DFT results

1. aqueous-phase scission of the silicon–germanium bond in SiH2(GeH3)-GeH3 (a molecular model for SiGe) by the OH⁻ ion, 1 further explicit water, etchant at 1 mol/L, an alternative to the lowest path found, direct path with no adduct: PBE0-D3(BJ)/SMD//B3LYP-D4 (remark: this method missed its lab check; with so few waters the barrier may be far off; ωB97M-V's barriers for Ge and SiGe are far above those from measured etch rates) Gibbs energy barrier at 25 °C (largest rise from the reactants or any minimum reached first) 46.0 kJ/mol
2. the aqueous cleavage of the Si-O bond of Si(OH)2F-OSiH3 (a cluster model of SiO2) by HF2⁻, 6 further explicit waters, etchant at 1 mol/L, associative path: ωB97M-V/SMD//B3LYP-D4 (remark: this method missed its lab check) Gibbs energy barrier at 25 °C (largest rise from the reactants or any minimum reached first) 37.1 kJ/mol, log10 of the Eyring rate per bond in s⁻¹ (25 °C, 1 mol/L of etchant) 6.3, log10 of the second-order Eyring rate constant per bond in L mol⁻¹ s⁻¹ (25 °C, dilute limit) 6.3
3. the aqueous cleavage of the Si-Si bond of Si(OH)3-Si(SiH3)2GeH3 (a cluster model of SiGe) by HF, 3 further explicit waters, etchant at 1 mol/L, associative path: ωB97M-V/C-PCM//B3LYP-D4 (remark: this method missed its lab check) Gibbs energy barrier at 25 °C (largest rise from the reactants or any minimum reached first) 61.7 kJ/mol, log10 of the Eyring rate per bond in s⁻¹ (25 °C, 1 mol/L of etchant) 2.0
4. Ge-Ge bond cleavage by F⁻ in the germanium cluster model GeH2(GeH3)-GeH3 in water, +1 explicit H2O, [etchant] = 1 M, direct attack, no adduct formed: LC-ωPBE-D3(BJ)/SMD//B3LYP-D4 (remark: this method missed its lab check; with so few waters the barrier may be far off; ωB97M-V's barriers for Ge and SiGe are far above those from measured etch rates) Gibbs energy barrier at 25 °C (largest rise from the reactants or any minimum reached first) 138.0 kJ/mol, log10 of the Eyring rate per bond in s⁻¹ (25 °C, 1 mol/L of etchant) -11.4